* SnGe in P63mc: r²SCAN (remark: doubtful: it includes the strain energy of another functional's geometry) ΔE (vs. I$\bar{4}$m2 phase) -224.8 meV per atom